First-principles data

Formula; Case; Theory; Remark; Adsorption-induced change in the spin magnetic moment of the ferromagnetic slab [μB per molecule]
clean Ni(111); ordered monolayer of the amine C6H7N (R-NH2 → RNH2*, R = phenyl), molecules packed at 4.81 per nm², 2 to a cell; r²SCAN+rVV10 on rev-vdW-DF2 geometries; "not checked against measurements; uncertain by about 0.2 μB"; -0.5